Simulation summary

amorphous In-Ga-Zn oxide (In:Ga:Zn = 2:1:1), 18 Zn atoms, defect-free, quenched sample 5 by r2SCAN with semicore states (remark: such values missed their lab check; a learned potential made the glass) => absolute zinc-67 quadrupolar coupling C_Q averaged over all zinc atoms 20.6 MHz, mean abs(C_Q) of ⁶⁷Zn (16 sites, Zn–O CN = 4) 20.0 MHz
amorphous mixed oxide of indium, gallium and zinc in the atomic proportions 4:2:3, no defects by r2SCAN with semicore states (remark: such values missed their lab check; a learned potential made the glass) => mean size of the quadrupole coupling C_Q of ⁶⁷Zn (highest of 6 quenched samples) 24.7 MHz, scatter (1σ) of the mean size of the quadrupole coupling C_Q of ⁶⁷Zn (over 6 quenched samples) 1.9 MHz, mean size of the quadrupole coupling C_Q of ⁷¹Ga (mean over 6 quenched samples) 16.8 MHz, mean size of the quadrupole coupling C_Q of ⁷¹Ga (lowest of 6 quenched samples) 15.1 MHz, mean size of the quadrupole coupling C_Q of ⁷¹Ga (highest of 6 quenched samples) 19.4 MHz, scatter (1σ) of the mean size of the quadrupole coupling C_Q of ⁷¹Ga (over 6 quenched samples) 1.5 MHz
low-density amorphous InGaZnO4 (4.75 g/cm³), 24 Zn atoms, undefected host, quenched structure no. 1 by HSE06 on r2SCAN geometries (remark: such values missed their lab check; a learned potential made the glass) => absolute zinc-67 quadrupolar coupling C_Q averaged over all zinc atoms 30.4 MHz, mean abs(C_Q) of ⁶⁷Zn (4 sites, Zn–O CN = 3) 55.8 MHz, mean abs(C_Q) of ⁶⁷Zn (19 sites, Zn–O CN = 4) 25.7 MHz
amorphous mixed oxide of indium, gallium and zinc in the atomic proportions 1:3:2, 24 Zn atoms, undefected host, quenched structure no. 5 by LAK on r2SCAN geometries (remark: such values missed their lab check; a learned potential made the glass) => absolute zinc-67 quadrupolar coupling C_Q averaged over all zinc atoms 22.0 MHz, mean abs(C_Q) of ⁶⁷Zn (21 sites, Zn–O CN = 4) 22.3 MHz, mean abs(C_Q) of ⁶⁷Zn (3 sites, Zn–O CN = 5) 19.6 MHz